Formula; Symmetry; System; Method; VBM depth below vacuum [eV]
VAlC2; P63mc; (10-10) surface plane, 14.2 Å thick; PBEsol; 5.2